Relaxed structures from a DFT study of these cases:
- a regular Si-Si bond with added NH near the interface of Si4O5N2 on Si(001)
- a regular Si-Si bond near the interface of Si4O5N2 on Si(001)

They can include metastable forms and reference structures, such as a clean host or a free molecule. Learned potentials proposed many of the starting structures, and made any amorphous part.

A periodic cell (H7N23O54Si154, charge -2), relaxed in r2SCAN:
238
Lattice="11.5491 0 0 0 11.5491 0 -0.5436 -0.5228 28.8671" pbc="T T T"
Si 9.099 3.693 0.194
O 10.919 7.281 0.174
N 7.351 3.837 0.331
O 0.396 11.279 0.265
O 3.28 11.32 0.317
Si 10.302 11.379 0.5
Si 4.919 11.243 0.62
Si 2.234 3.552 0.66
O 5.183 5.992 0.679
Si 4.556 7.483 0.683
Si 9.473 7.339 1.041
Si 2.258 7.557 1.048
Si 1.821 11.339 1.123
H 6.827 3.901 1.185
Si 4.548 3.37 1.402
Si 9.593 1.815 1.696
O 5.554 8.109 1.809
Si 9.539 9.517 1.937
Si 5.575 1.464 2.05
Si 1.761 5.493 2.042
Si 9.357 5.331 2.144
Si 1.808 1.825 2.204
Si 5.421 5.326 2.203
Si 5.508 9.681 2.306
Si 1.814 9.415 2.393
Si 7.644 1.717 3.202
Si 11.328 1.837 3.362
Si 7.439 5.629 3.433
Si 11.338 5.557 3.397
Si 7.612 9.65 3.384
Si 3.719 1.74 3.521
Si 11.318 9.443 3.511
Si 3.57 5.65 3.569
Si 3.671 9.588 3.769
Si 7.499 3.646 4.709
Si 7.492 7.62 4.72
Si 7.592 -0.049 4.793
Si 11.369 3.691 4.82
Si 11.334 7.483 4.807
Si 11.343 11.449 4.768
Si 3.687 3.689 4.861
Si 3.653 7.566 4.945
Si 3.645 -0.049 5.04
Si 9.415 3.693 6.141
Si 9.398 7.546 6.147
Si 1.66 -0.105 6.232
Si 1.74 3.675 6.202
Si 5.629 3.668 6.179
Si 1.687 7.56 6.22
Si 5.632 7.571 6.197
Si 5.663 11.431 6.204
Si 9.47 11.435 6.191
Si 5.637 5.619 7.532
Si 9.412 5.624 7.525
Si 1.685 9.504 7.544
Si 9.436 9.484 7.521
Si 1.714 1.786 7.596
Si 5.62 1.773 7.576
Si 9.45 1.794 7.56
Si 1.732 5.62 7.56
Si 5.62 9.499 7.552
Si 3.673 1.755 8.905
Si 7.53 1.764 8.933
Si 3.688 5.633 8.9
Si 7.524 5.627 8.935
Si 11.346 5.63 8.915
Si 3.641 9.507 8.863
Si 7.533 9.495 8.919
Si 11.344 9.504 8.919
Si 11.359 1.784 8.951
Si 3.679 3.679 10.25
Si 3.655 7.601 10.241
Si 3.655 -0.16 10.28
Si 7.519 -0.151 10.321
Si -0.183 -0.146 10.323
Si -0.18 3.7 10.291
Si 7.517 3.684 10.271
Si -0.177 7.589 10.266
Si 7.528 7.579 10.276
Si 9.433 3.648 11.617
Si 1.769 3.662 11.631
Si 5.592 3.688 11.624
Si 1.746 7.563 11.647
Si 9.46 7.605 11.624
Si 5.577 7.66 11.601
Si 1.762 -0.163 11.687
Si 5.56 -0.154 11.662
Si 9.449 -0.144 11.689
Si 9.481 5.617 12.845
Si 5.534 5.699 12.846
Si 5.56 1.763 13.019
Si 1.757 5.592 12.96
Si 1.747 1.761 13.061
Si 9.439 1.768 13.063
Si 1.802 9.465 13.075
Si 5.614 9.525 13.106
Si 9.447 9.495 13.071
Si 7.513 5.778 14.043
Si -0.21 5.442 14.251
Si 3.694 5.676 14.313
Si -0.183 1.714 14.444
Si 7.477 1.731 14.388
Si 3.673 1.816 14.444
Si -0.153 9.422 14.399
Si 3.713 9.459 14.527
Si 7.556 9.623 14.515
Si 7.329 3.865 15.293
Si -0.122 7.366 15.533
Si 7.531 7.549 15.597
Si -0.184 -0.234 15.814
Si 3.736 -0.102 15.821
Si -0.258 3.617 15.839
Si 3.614 3.811 15.754
Si 3.736 7.476 15.882
Si 7.625 -0.015 16.058
Si 9.073 3.862 16.749
Si 5.625 4.447 16.809
Si 9.491 7.084 16.78
Si 1.686 6.883 16.938
Si 1.748 0.165 17.036
Si 5.785 6.798 16.958
H 1.732 1.663 17.064
Si 1.707 4.373 17.074
Si 5.585 -0.047 17.31
N 9.295 5.428 17.421
Si 9.684 -0.037 17.484
O 8.31 2.761 17.78
O 1.371 7.851 18.241
O 5.372 10.106 18.215
N 5.657 1.34 18.43
O 6.047 3.95 18.358
N 9.782 7.633 18.422
O 10.245 1.123 18.542
O 6.295 6.967 18.517
O 9.481 10.235 18.471
Si 6.909 2.594 18.608
O 1.991 3.7 18.558
Si 9.714 6.004 18.955
Si 1.849 -0.064 19.373
Si 9.393 8.933 19.429
O 11.149 5.441 19.464
N 3.568 -0.111 19.617
O 3.422 8.662 19.571
Si 4.437 9.933 19.558
Si 1.812 8.369 19.702
Si 4.55 1.313 19.795
Si 7.151 7.05 19.898
Si 10.872 1.321 20.047
N 1.052 1.478 19.963
Si 1.934 3.028 20.038
N 7.805 8.658 20.019
O 7.421 2.306 20.107
N 8.502 5.916 20.134
N 1.194 9.984 20.081
N 3.495 2.511 20.579
O 1.371 7.091 20.687
O 7.573 -0.312 20.809
Si 0.455 5.691 20.829
O 10.376 9.019 20.771
O 5.422 9.7 20.818
O 10.598 -0.016 20.902
O 10.164 2.497 20.918
H 6.154 6.819 20.942
O 1.337 4.284 20.978
Si 7.027 9.736 21.082
Si 7.066 1.176 21.238
Si -0.105 10.192 21.2
N 5.385 1.146 21.339
Si 9.03 5.646 21.749
N 10.767 5.857 22.038
H 2.921 0.496 22.081
Si 3.898 1.587 22.082
O 8.632 4.152 22.226
Si 9.269 2.672 22.291
O 8.011 1.648 22.459
O 8.119 6.717 22.547
O 7.331 9.273 22.612
O 0.51 10.393 22.691
Si 7.242 7.817 23.337
O 5.652 7.437 23.353
O 3.984 2.009 23.647
O 10.181 2.455 23.594
Si 10.991 6.128 23.739
H 1.21 4.611 23.754
O 10.843 7.711 24.094
Si 0.981 10.903 24.194
N 0.886 5.398 24.302
O 3.235 8.088 24.304
O 2.491 -0.058 24.352
H 7.175 4.309 24.365
O 9.654 5.518 24.44
O 0.046 0.574 24.674
Si 4.708 7.494 24.672
Si 3.597 1 24.919
N 7.847 7.751 24.93
Si 10.445 1.669 24.993
N 7.115 5.002 25.094
N 0.875 9.48 25.127
O 4.603 6.002 25.334
Si 8.409 6.086 25.321
O 4.889 0.146 25.384
Si 10.91 8.734 25.368
O 9.772 9.875 25.433
O 9.159 0.852 25.522
Si 2.194 8.479 25.516
N 5.373 8.564 25.834
Si 1.398 5.494 25.966
O 3.1 1.931 26.131
O 10.893 2.769 26.066
Si 5.761 5.143 26.124
Si 7.049 8.802 26.066
N 7.239 10.527 26.056
O 1.821 7.043 26.159
Si 8.875 10.982 26.244
O 2.565 4.443 26.369
O 2.95 9.333 26.643
Si 5.842 -0.175 26.685
N 5.219 3.63 26.724
O 10.91 7.902 26.743
N 8.901 6.151 26.937
Si 3.525 3.264 27.008
N 0.048 5.245 27.001
Si 4.424 8.994 27.191
O 8.093 2.855 27.354
Si -0.405 3.628 27.422
O 6.32 6.022 27.377
Si 10.492 6.488 27.446
O 6.106 1.198 27.459
Si 6.487 2.768 27.621
O 7.462 8.35 27.572
O 9.231 10.99 27.821
N 5.066 10.405 27.9
Si 7.65 6.76 27.965
O 0.762 2.823 28.179
O 4.308 7.743 28.178
O 9.993 3.81 28.519
H 1.225 7.311 28.551
N 3.258 3.017 28.683

A periodic cell (H7N23O54Si154), relaxed in r2SCAN:
238
Lattice="11.5491 0 0 0 11.5491 0 -0.5436 -0.5228 28.8671" pbc="T T T"
N 6.408 2.655 0.109
O 10.94 7.282 0.177
O 0.37 11.385 0.27
O 3.291 11.364 0.271
Si 9.311 3.855 0.434
H 6.959 1.899 0.488
Si 10.271 11.427 0.468
Si 2.244 3.567 0.619
O 5.197 6.049 0.61
Si 4.6 7.557 0.648
Si 4.935 11.323 0.584
Si 9.483 7.455 0.998
Si 2.287 7.597 0.983
Si 5.13 3.233 1.056
Si 1.832 11.374 1.078
Si 9.47 1.803 1.766
O 5.52 8.11 1.874
Si 9.54 9.592 1.944
Si 1.758 5.534 1.977
Si 5.433 5.274 2.083
Si 1.788 1.842 2.211
Si 9.287 5.498 2.165
Si 1.804 9.44 2.336
Si 5.518 9.721 2.258
Si 5.311 1.393 2.357
Si 7.503 1.726 3.297
Si 11.283 1.867 3.37
Si 11.341 5.545 3.364
Si 7.353 5.625 3.433
Si 7.598 9.676 3.376
Si 3.583 5.587 3.505
Si 11.326 9.463 3.489
Si 3.658 9.607 3.717
Si 3.523 1.715 3.763
Si 7.453 3.664 4.746
Si 7.469 7.635 4.701
Si 7.55 -0.064 4.833
Si 11.329 3.709 4.829
Si 11.313 7.491 4.772
Si 11.318 11.454 4.764
Si 3.632 3.725 4.944
Si 3.652 7.546 4.858
Si 3.554 11.417 5.122
Si 9.38 7.545 6.125
Si 9.446 -0.105 6.197
Si 1.678 3.701 6.245
Si 5.596 3.685 6.221
Si 9.379 3.71 6.159
Si 1.685 7.54 6.17
Si 5.6 7.569 6.171
Si 5.612 11.428 6.228
Si 1.581 11.419 6.293
Si 5.61 5.642 7.549
Si 9.388 5.641 7.535
Si 9.416 9.48 7.514
Si 1.678 1.79 7.617
Si 5.588 1.774 7.594
Si 9.426 1.801 7.569
Si 1.696 5.645 7.58
Si 1.642 9.458 7.555
Si 5.577 9.484 7.555
Si 3.642 1.76 8.92
Si 7.505 1.767 8.94
Si 3.659 5.642 8.912
Si 7.501 5.64 8.944
Si 11.315 5.645 8.935
Si 3.604 9.496 8.869
Si 7.504 9.492 8.908
Si 11.309 9.479 8.931
Si 11.328 1.788 8.97
Si 3.628 -0.164 10.281
Si 7.497 -0.154 10.318
Si 11.345 -0.155 10.322
Si 3.656 3.685 10.259
Si 7.496 3.69 10.274
Si 11.345 3.707 10.302
Si 3.628 7.601 10.256
Si 7.504 7.588 10.283
Si 11.338 7.586 10.296
Si 1.747 3.666 11.64
Si 5.572 3.692 11.628
Si 9.409 3.652 11.624
Si 9.428 7.608 11.645
Si 5.555 7.665 11.61
Si 1.739 -0.166 11.692
Si 5.538 -0.156 11.661
Si 9.426 -0.15 11.689
Si 1.722 7.563 11.664
Si 9.455 5.616 12.857
Si 5.516 5.701 12.851
Si 5.543 1.763 13.018
Si 1.738 5.591 12.971
Si 1.73 1.76 13.063
Si 9.423 1.766 13.061
Si 1.786 9.467 13.086
Si 5.595 9.528 13.113
Si 9.426 9.499 13.083
Si 7.491 5.778 14.054
Si -0.231 5.442 14.256
Si 3.679 5.677 14.319
Si -0.198 1.711 14.444
Si 7.462 1.729 14.387
Si 3.659 1.814 14.444
Si -0.169 9.424 14.403
Si 3.698 9.461 14.536
Si 7.536 9.627 14.522
Si 7.314 3.861 15.298
Si -0.133 7.368 15.532
Si 7.515 7.551 15.603
Si -0.188 -0.235 15.816
Si 3.73 -0.099 15.827
Si -0.272 3.615 15.839
Si 3.603 3.81 15.755
Si 3.726 7.475 15.886
Si 7.616 -0.013 16.061
Si 9.063 3.862 16.751
Si 5.614 4.442 16.818
Si 9.481 7.087 16.779
Si 1.675 6.885 16.94
Si 1.744 0.166 17.039
Si 5.774 6.795 16.967
H 1.722 1.665 17.057
Si 1.695 4.373 17.072
Si 5.582 -0.046 17.319
N 9.292 5.43 17.415
Si 9.681 -0.038 17.484
O 8.306 2.76 17.783
O 1.365 7.852 18.243
O 5.371 10.104 18.218
N 5.66 1.337 18.44
O 6.041 3.947 18.363
N 9.782 7.634 18.417
O 10.249 1.12 18.535
O 6.289 6.96 18.524
O 9.474 10.236 18.471
Si 6.908 2.594 18.617
O 1.981 3.701 18.552
Si 9.72 6.005 18.948
Si 1.854 -0.064 19.378
Si 9.393 8.933 19.427
O 11.154 5.443 19.458
N 3.572 -0.112 19.627
O 3.424 8.661 19.568
Si 4.439 9.931 19.563
Si 1.815 8.371 19.701
Si 4.553 1.312 19.803
Si 7.154 7.046 19.897
Si 10.878 1.319 20.038
N 1.057 1.478 19.961
Si 1.935 3.029 20.032
N 7.806 8.654 20.019
O 7.421 2.308 20.116
N 8.511 5.914 20.13
N 1.198 9.985 20.085
N 3.498 2.52 20.572
O 1.377 7.092 20.688
O 7.568 -0.312 20.819
Si 0.468 5.691 20.818
O 10.376 9.02 20.77
O 5.423 9.693 20.825
O 10.604 -0.01 20.907
O 10.167 2.501 20.898
O 1.347 4.286 20.976
H 6.168 6.812 20.952
Si 7.028 9.732 21.079
Si 7.066 1.177 21.247
Si -0.105 10.192 21.197
N 5.384 1.159 21.357
Si 9.048 5.631 21.734
N 10.784 5.847 22.04
H 2.92 0.522 22.093
Si 3.892 1.617 22.08
O 8.644 4.147 22.231
Si 9.28 2.666 22.271
O 8.026 1.642 22.463
O 8.135 6.681 22.558
O 7.346 9.256 22.609
O 0.505 10.383 22.699
Si 7.265 7.798 23.317
O 5.675 7.42 23.369
O 3.945 2.069 23.648
O 10.214 2.455 23.566
H 1.367 4.737 23.725
Si 11.015 6.118 23.733
O 10.862 7.701 24.099
Si 1.003 10.9 24.182
H 7.092 4.39 24.321
N 0.918 5.415 24.327
O 3.266 8.108 24.327
O 2.5 -0.04 24.354
O 9.696 5.493 24.461
O 0.082 0.579 24.679
Si 4.738 7.52 24.684
Si 3.6 1.028 24.896
N 7.88 7.71 24.913
Si 10.487 1.677 24.954
N 0.918 9.482 25.136
N 7.147 4.942 25.166
O 4.899 0.146 25.281
Si 8.439 6.058 25.317
O 4.628 6.031 25.363
Si 10.959 8.729 25.357
O 9.841 9.886 25.427
O 9.21 0.884 25.534
Si 2.246 8.509 25.547
N 5.417 8.604 25.831
N 7.313 10.487 25.921
O 10.896 2.791 26.045
Si 1.434 5.53 25.978
Si 7.104 8.791 26.013
O 3.167 1.922 26.178
Si 5.772 5.175 26.158
O 1.883 7.069 26.209
Si 8.917 10.989 26.193
O 2.574 4.458 26.426
Si 5.986 -0.098 26.472
O 6.709 1.335 26.705
O 10.942 7.908 26.745
O 3.01 9.389 26.656
N 5.188 3.687 26.793
N 8.928 6.142 26.942
N 0.078 5.254 27.016
Si 3.505 3.269 27.061
Si 4.512 9.146 27.175
Si -0.308 3.616 27.382
O 6.336 6.065 27.403
Si 10.516 6.5 27.439
Si 6.424 2.707 27.515
O 7.52 8.389 27.536
N 5.151 10.638 27.831
O 9.193 11.021 27.8
O 7.813 3.44 27.944
Si 7.681 6.805 27.936
O 0.903 2.805 28.076
O 4.446 7.952 28.251
H 1.229 7.334 28.496
O 10.188 3.641 28.594
N 3.29 3.004 28.786

A periodic cell (H7N23O54Si154, charge +1, net moment 1 μB), relaxed in r2SCAN:
238
Lattice="11.5491 0 0 0 11.5491 0 -0.5436 -0.5228 28.8671" pbc="T T T"
O 10.94 7.266 0.171
O 0.413 11.323 0.235
O 3.325 11.345 0.296
Si 10.32 11.399 0.453
Si 2.013 3.543 0.623
Si 9.328 3.842 0.576
Si 4.562 7.499 0.633
Si 4.962 11.201 0.552
O 5.177 5.985 0.685
N 6.106 2.833 0.767
Si 9.496 7.454 1.003
Si 2.258 7.583 0.991
Si 1.85 11.339 1.075
H 6.797 3.374 1.286
Si 4.548 3.56 1.343
Si 9.637 1.778 1.793
O 5.566 8.085 1.784
Si 5.806 1.386 1.916
Si 9.571 9.586 1.949
Si 1.704 5.545 2.01
Si 1.804 1.815 2.187
Si 9.335 5.528 2.229
Si 5.373 5.479 2.291
Si 5.531 9.653 2.295
Si 1.832 9.429 2.357
Si 7.718 1.658 3.312
Si 3.838 1.956 3.32
Si 11.38 1.854 3.436
Si 11.353 5.582 3.448
Si 7.631 9.644 3.383
Si 7.401 5.623 3.499
Si 11.355 9.475 3.505
Si 3.498 5.736 3.601
Si 3.687 9.633 3.732
Si 7.502 7.638 4.749
Si 7.509 3.632 4.754
Si 11.34 7.531 4.824
Si 11.391 11.454 4.793
Si 3.733 0.07 4.893
Si 11.384 3.715 4.86
Si 3.707 3.761 4.864
Si 7.631 11.441 4.857
Si 3.637 7.643 4.96
Si 5.667 -0.086 6.194
Si 9.522 -0.109 6.221
Si 1.757 -0.039 6.172
Si 1.764 3.705 6.215
Si 5.634 3.689 6.202
Si 9.43 3.701 6.175
Si 1.689 7.598 6.241
Si 5.625 7.588 6.202
Si 9.411 7.56 6.168
Si 5.648 5.643 7.548
Si 9.424 5.64 7.546
Si 5.613 9.524 7.547
Si 9.46 9.495 7.545
Si 1.727 9.564 7.523
Si 1.741 1.808 7.595
Si 5.628 1.788 7.586
Si 9.464 1.8 7.583
Si 1.753 5.651 7.571
Si 3.686 1.771 8.918
Si 7.537 1.779 8.943
Si 3.701 5.648 8.915
Si 7.534 5.645 8.947
Si 11.365 5.642 8.924
Si -0.167 9.536 8.912
Si 3.653 9.524 8.873
Si 7.535 9.519 8.913
Si -0.166 1.795 8.954
Si 3.666 7.614 10.248
Si -0.17 -0.13 10.329
Si 3.662 -0.146 10.288
Si 7.522 -0.137 10.326
Si -0.166 3.71 10.295
Si 3.689 3.693 10.261
Si 7.523 3.699 10.278
Si -0.151 7.611 10.258
Si 7.531 7.602 10.274
Si 1.777 3.669 11.64
Si 5.6 3.699 11.633
Si 9.442 3.656 11.616
Si 9.473 7.625 11.611
Si 5.586 7.673 11.609
Si 1.77 -0.155 11.695
Si 5.565 -0.144 11.668
Si 9.455 -0.134 11.688
Si 1.757 7.569 11.653
Si 9.487 5.631 12.833
Si 5.538 5.708 12.851
Si 5.562 1.772 13.023
Si 1.76 5.598 12.965
Si 1.749 1.767 13.068
Si 9.442 1.776 13.063
Si 1.809 9.47 13.078
Si 5.615 9.533 13.111
Si 9.451 9.505 13.069
Si 7.521 5.783 14.041
Si -0.213 5.443 14.248
Si 3.696 5.68 14.315
Si -0.184 1.711 14.446
Si 7.478 1.733 14.386
Si 3.675 1.819 14.446
Si -0.15 9.42 14.391
Si 3.714 9.463 14.531
Si 7.557 9.629 14.512
Si 7.327 3.866 15.288
Si -0.128 7.368 15.527
Si 7.526 7.554 15.593
Si -0.188 -0.245 15.807
Si 3.732 -0.099 15.821
Si -0.265 3.615 15.838
Si 3.612 3.813 15.754
Si 3.73 7.478 15.882
Si 7.614 -0.014 16.057
Si 9.065 3.855 16.751
Si 5.624 4.442 16.81
Si 9.484 7.087 16.776
Si 1.677 6.88 16.934
Si 1.741 0.165 17.029
H 1.721 1.663 17.047
Si 5.776 6.796 16.95
Si 1.701 4.371 17.071
Si 5.573 -0.05 17.32
N 9.289 5.428 17.404
Si 9.671 -0.058 17.47
O 8.302 2.757 17.787
O 1.346 7.835 18.237
O 5.357 10.1 18.217
N 5.643 1.332 18.441
O 6.042 3.942 18.356
N 9.765 7.629 18.42
O 10.247 1.104 18.51
O 6.279 6.964 18.509
O 9.442 10.228 18.469
Si 6.9 2.584 18.615
O 1.983 3.701 18.554
Si 9.702 5.997 18.941
Si 1.839 -0.069 19.366
Si 9.369 8.927 19.43
O 11.134 5.431 19.453
N 3.553 -0.119 19.627
O 3.398 8.652 19.556
Si 4.415 9.921 19.555
Si 1.79 8.362 19.694
Si 4.534 1.304 19.806
N 1.042 1.475 19.949
Si 7.133 7.029 19.886
Si 10.864 1.313 20.014
Si 1.92 3.025 20.031
N 7.788 8.633 20.034
O 7.405 2.274 20.115
N 8.483 5.89 20.113
N 1.174 9.98 20.068
N 3.478 2.51 20.585
O 1.343 7.089 20.689
O 7.54 -0.35 20.847
Si 0.442 5.682 20.814
O 10.354 9.021 20.773
O 5.388 9.67 20.822
O 10.587 -0.009 20.896
O 10.134 2.496 20.857
H 6.142 6.788 20.937
O 1.324 4.28 20.977
Si 6.989 9.697 21.091
Si 7.038 1.147 21.247
Si -0.123 10.193 21.18
N 5.358 1.141 21.364
Si 9.012 5.597 21.713
N 10.742 5.824 22.028
H 2.887 0.514 22.11
Si 3.869 1.601 22.087
Si 9.251 2.634 22.232
O 8.618 4.115 22.223
O 7.998 1.617 22.459
O 8.105 6.635 22.559
O 7.258 9.195 22.627
O 0.502 10.391 22.68
Si 7.213 7.73 23.315
O 5.641 7.273 23.38
O 10.203 2.377 23.507
O 3.928 2.039 23.669
H 1.317 4.739 23.685
Si 10.947 6.091 23.718
O 10.786 7.672 24.09
Si 0.988 10.873 24.173
N 0.855 5.394 24.302
O 3.235 7.972 24.327
O 2.493 -0.079 24.389
H 7.036 4.313 24.413
O 9.641 5.457 24.473
O 0.046 0.525 24.702
Si 4.711 7.391 24.695
Si 3.572 1.016 24.922
Si 10.445 1.632 24.911
N 7.828 7.666 24.919
N 0.882 9.432 25.092
N 7.12 4.851 25.266
Si 8.388 6.015 25.338
Si 10.909 8.708 25.333
O 4.91 0.221 25.384
O 9.79 9.869 25.41
O 9.155 0.875 25.541
O 4.622 5.929 25.451
Si 2.195 8.442 25.506
N 5.379 8.535 25.794
O 10.858 2.794 25.948
Si 1.357 5.504 25.945
Si 7.059 8.762 26.012
N 7.266 10.484 25.982
O 3.077 1.901 26.196
O 1.811 7.031 26.21
Si 8.889 10.969 26.2
Si 5.757 5.078 26.276
O 2.494 4.427 26.386
Si 5.921 -0.172 26.597
O 2.959 9.332 26.61
O 10.891 7.907 26.736
N 5.097 3.615 26.989
N 0.011 5.237 26.987
N 8.885 6.133 26.959
Si 3.382 3.254 27.065
Si 4.444 9.021 27.125
O 6.455 1.198 27.296
Si -0.446 3.614 27.299
Si 10.477 6.497 27.428
O 6.314 5.982 27.509
O 7.445 8.352 27.543
N 5.099 10.45 27.829
O 9.212 11.001 27.799
Si 6.148 2.631 27.943
Si 7.653 6.782 27.967
O 0.661 2.762 28.103
O 4.346 7.812 28.177
O 7.484 3.381 28.417
O 9.919 3.682 28.371
H 1.218 7.342 28.501
N 3.07 3.046 28.774

A periodic cell (H7N23O54Si154, charge +1, net moment 1 μB), relaxed in r2SCAN:
238
Lattice="11.5491 0 0 0 11.5491 0 -0.5436 -0.5228 28.8671" pbc="T T T"
O 5.031 5.905 0.208
O 10.942 7.245 0.168
O 0.412 11.34 0.266
O 3.337 11.34 0.312
Si 9.354 3.824 0.536
Si 10.316 11.396 0.467
Si 2.107 3.535 0.629
Si 4.556 7.421 0.57
Si 4.986 11.277 0.556
N 6.127 3.128 0.689
Si 4.862 4.43 0.863
Si 9.491 7.439 0.991
Si 2.264 7.552 0.998
Si 1.863 11.337 1.088
H 6.925 3.482 1.22
O 5.603 7.978 1.688
Si 9.605 1.776 1.791
Si 5.663 1.661 1.863
Si 9.571 9.566 1.948
Si 1.661 5.531 2.011
Si 1.834 1.819 2.198
Si 9.273 5.507 2.207
Si 5.557 9.559 2.224
Si 1.83 9.407 2.344
Si 5.282 4.925 3.035
Si 7.632 1.717 3.257
Si 3.807 1.905 3.438
Si 11.373 1.862 3.411
Si 11.298 5.555 3.443
Si 7.618 9.606 3.367
Si 11.354 9.457 3.5
Si 7.431 5.598 3.61
Si 3.301 5.729 3.725
Si 3.714 9.57 3.681
Si 7.556 3.604 4.828
Si 11.325 7.514 4.821
Si 7.503 7.64 4.783
Si 11.379 11.45 4.768
Si 7.584 11.457 4.789
Si 3.726 0.001 4.875
Si 3.666 3.729 4.934
Si 11.373 3.695 4.872
Si 3.616 7.646 5.007
Si 1.741 -0.067 6.159
Si 5.657 -0.1 6.185
Si 9.486 -0.112 6.176
Si 5.638 3.68 6.228
Si 9.457 3.661 6.236
Si 9.411 7.546 6.189
Si 5.618 7.571 6.225
Si 1.717 3.667 6.275
Si 1.659 7.59 6.266
Si 9.443 9.501 7.533
Si 1.699 9.557 7.538
Si 1.718 1.76 7.619
Si 5.613 1.768 7.595
Si 9.466 1.754 7.607
Si 1.735 5.636 7.593
Si 5.641 5.629 7.573
Si 9.426 5.623 7.568
Si 5.599 9.517 7.554
Si 3.672 1.749 8.928
Si 7.527 1.756 8.95
Si 3.688 5.635 8.929
Si 3.636 9.514 8.879
Si 7.524 9.511 8.915
Si 11.356 9.536 8.923
Si 11.371 1.747 8.987
Si 7.531 5.633 8.963
Si 11.356 5.632 8.951
Si 3.65 -0.162 10.302
Si 7.511 -0.152 10.338
Si -0.174 3.685 10.303
Si 3.678 3.675 10.268
Si 7.516 3.68 10.284
Si -0.166 7.607 10.27
Si 3.655 7.605 10.256
Si 7.524 7.595 10.28
Si -0.184 -0.157 10.367
Si 9.434 3.64 11.624
Si 1.768 3.654 11.648
Si 5.591 3.684 11.637
Si 9.462 7.618 11.625
Si 5.577 7.665 11.614
Si 1.764 -0.172 11.716
Si 5.554 -0.158 11.678
Si 9.438 -0.149 11.71
Si 1.747 7.564 11.662
Si 9.477 5.619 12.838
Si 5.53 5.698 12.852
Si 5.554 1.76 13.03
Si 1.751 5.587 12.968
Si 1.743 1.756 13.079
Si 9.433 1.766 13.076
Si 1.804 9.458 13.096
Si 5.608 9.523 13.122
Si 9.439 9.493 13.088
Si 7.512 5.775 14.044
Si -0.221 5.435 14.252
Si 3.689 5.672 14.317
Si 7.469 1.725 14.396
Si -0.157 9.414 14.405
Si -0.191 1.704 14.455
Si 3.669 1.811 14.455
Si 3.709 9.454 14.544
Si 7.546 9.621 14.526
Si 7.318 3.86 15.294
Si -0.133 7.359 15.532
Si 7.517 7.545 15.598
Si -0.19 -0.248 15.818
Si 3.73 -0.106 15.832
Si -0.272 3.609 15.844
Si 3.606 3.807 15.758
Si 3.725 7.469 15.887
Si 7.611 -0.019 16.068
Si 9.058 3.852 16.754
Si 5.616 4.438 16.816
Si 9.477 7.083 16.777
Si 1.672 6.875 16.938
Si 1.74 0.163 17.037
Si 5.77 6.79 16.957
H 1.719 1.661 17.052
Si 1.695 4.367 17.075
Si 5.573 -0.052 17.329
N 9.281 5.425 17.406
Si 9.67 -0.054 17.48
O 8.297 2.756 17.792
O 1.349 7.84 18.237
O 5.357 10.099 18.227
O 6.035 3.941 18.362
N 9.763 7.627 18.42
O 10.241 1.11 18.521
N 5.643 1.331 18.45
O 6.271 6.964 18.515
O 9.449 10.228 18.474
Si 6.897 2.586 18.622
O 1.979 3.696 18.557
Si 9.699 5.995 18.941
Si 1.839 -0.069 19.373
O 11.133 5.428 19.447
Si 9.37 8.924 19.43
N 3.553 -0.119 19.636
O 3.4 8.653 19.566
Si 4.417 9.921 19.565
Si 1.792 8.363 19.695
Si 4.534 1.305 19.813
Si 7.13 7.033 19.889
Si 10.861 1.313 20.025
N 1.04 1.473 19.958
Si 1.918 3.023 20.035
N 7.788 8.637 20.031
O 7.402 2.287 20.123
N 8.48 5.892 20.114
N 1.174 9.979 20.072
N 3.477 2.512 20.588
O 1.346 7.087 20.685
O 7.541 -0.337 20.839
Si 0.442 5.683 20.807
O 10.355 9.016 20.774
O 5.393 9.674 20.831
O 10.581 -0.013 20.898
O 10.141 2.494 20.881
H 6.144 6.793 20.943
O 1.322 4.28 20.978
Si 6.997 9.708 21.088
Si -0.125 10.191 21.182
Si 7.04 1.156 21.252
N 5.359 1.147 21.372
Si 9.013 5.603 21.713
N 10.743 5.834 22.017
H 2.889 0.518 22.115
Si 3.868 1.608 22.092
O 8.618 4.123 22.228
Si 9.252 2.641 22.252
O 7.999 1.622 22.468
O 8.111 6.646 22.56
O 7.287 9.217 22.623
O 0.499 10.397 22.68
Si 7.227 7.752 23.311
O 5.649 7.321 23.366
O 10.19 2.403 23.541
O 3.922 2.047 23.674
H 1.329 4.766 23.665
Si 10.956 6.111 23.702
O 10.783 7.689 24.079
Si 0.983 10.881 24.171
N 0.869 5.425 24.281
O 3.24 8.008 24.309
O 2.491 -0.075 24.385
H 7.074 4.329 24.355
O 9.66 5.465 24.459
O 0.046 0.537 24.701
Si 4.715 7.427 24.679
Si 3.574 1.011 24.918
Si 10.446 1.642 24.936
N 7.835 7.677 24.917
N 0.878 9.441 25.089
N 7.136 4.868 25.209
Si 8.406 6.025 25.318
Si 10.912 8.711 25.334
O 4.92 0.226 25.37
O 4.627 5.951 25.405
O 9.793 9.87 25.422
Si 2.202 8.464 25.495
O 9.158 0.877 25.559
N 5.38 8.55 25.803
Si 1.38 5.52 25.921
O 10.864 2.781 25.997
Si 7.061 8.768 26.012
N 7.272 10.488 25.98
O 3.082 1.884 26.205
Si 5.77 5.099 26.208
O 1.839 7.044 26.198
Si 8.893 10.969 26.211
O 2.518 4.423 26.308
Si 5.921 -0.175 26.589
O 2.96 9.377 26.583
O 10.911 7.896 26.73
N 5.127 3.618 26.904
N 8.911 6.123 26.939
Si 3.395 3.262 27.018
N 0.054 5.235 26.986
Si 4.431 9.047 27.128
O 6.457 1.187 27.301
Si -0.376 3.61 27.331
O 6.346 5.998 27.438
Si 10.5 6.484 27.423
O 7.468 8.356 27.537
N 5.098 10.472 27.827
O 9.217 10.994 27.81
Si 6.218 2.664 27.85
Si 7.677 6.782 27.939
O 0.754 2.751 28.103
O 7.616 3.351 28.245
O 4.284 7.848 28.172
O 10.049 3.709 28.471
H 1.227 7.289 28.503
N 3.133 3.138 28.759
